DFT results

[DFT-PBE] ordered Na0.5Li0.5LaSe2 [P4/mmm]: E_form = -1.67 eV/atom
[PET-MAD-S 1.6+D3(BJ) (machine-learned potential)] InB3N2P2 [P2_1/m]: E_form = -0.06 eV/atom
[DFT-PBE] Sc2CdS4 [I-42d]: E_form = -1.45 eV/atom
[DFT-r2SCAN] PdPt3GeSi3 [Pm] (remark: doubtful: it includes the strain energy of another functional's geometry): E_form = -0.60 eV/atom
[PET-OMat-S (machine-learned potential)] Sn2K2Se5 [C2/c]: E_form = -0.73 eV/atom
[PBE+D3(BJ)] ordered Sn0.5Ge0.5S1.75Se0.25 [P3m1]: E_form = -0.38 eV/atom
[DFT (LDA)] ordered Al0.5Ga0.5P0.25As0.75 [R3m]: E_form = -0.44 eV/atom
[vdW-DF-C09] MnFe4 [I4/mmm] (remark: doubtful: it includes the strain energy of another functional's geometry): E_form = 0.04 eV/atom
[PBEsol+D3] As5P3O12 [P1] (remark: doubtful: it includes the strain energy of another functional's geometry): E_form = -1.35 eV/atom
[DFT (LDA)] cubic hafnia (remark: doubtful: it includes the strain energy of another functional's geometry): E_form = -3.93 eV/atom [measured: HfO2 (monoclinic, P21/c): formation enthalpy -1144.7 kJ/mol (298 K)]
[PET-OMAD-S (machine-learned potential)] Hg3Cd3S3TeSe2 [P31m]: E_form = -0.34 eV/atom
[DFT (LDA)] ordered Sn0.3Ge0.3Si0.4 [Imm2]: E_form = 0.10 eV/atom
[DFT-PBEsol] Li4SnSiSb4 [Amm2]: E_form = -0.06 eV/atom
[DFT-PBE] GaLiHf [P-6m2]: E_form = -0.21 eV/atom
[SevenNet-l3i5 (machine-learned potential)] SnNi2Ag [Fm-3m]: E_form = -0.06 eV/atom
[revTPSS] NiAgCo6 [P-6m2] (remark: doubtful: it includes the strain energy of another functional's geometry): E_form = 0.17 eV/atom
[SevenNet-l3i5 (machine-learned potential)] Al4O3 [P2_1/m] (remark: doubtful: it includes the strain energy of another functional's geometry): E_form = -1.80 eV/atom
[DFT-PBE] Pt2Si [P63/mmc]: E_form = -0.44 eV/atom [measured: Pt2Si (I4/mmm): formation enthalpy -213 kJ/mol, or -0.737 eV/atom (298 K)]
[PBE+D3(BJ)] CuIn [Pm-3m]: E_form = 0.16 eV/atom
[MS2] inverse perovskite InTi3C (remark: doubtful: it includes the strain energy of another functional's geometry): E_form = -0.61 eV/atom
[DFT-r2SCAN] NbCoLiO4 [P4_322] (remark: doubtful: it includes the strain energy of another functional's geometry): E_form = -2.23 eV/atom
[DFT-PBEsol] InAlNSb [Pmm2]: E_form = -0.17 eV/atom
[revTPSS] B3NSb2 [P3m1] (remark: doubtful: it includes the strain energy of another functional's geometry): E_form = 0.78 eV/atom
[PET-OMAD-S (machine-learned potential)] HfZrTa2Se8 [P2/m] (remark: doubtful: it includes the strain energy of another functional's geometry): E_form = -1.05 eV/atom